{"compound": "Li2CdSiSe2Te2", "space_group": "Fmm2, No. 42", "method": "BLYP", "mean atomic volume [Å³ per atom]": 29.6}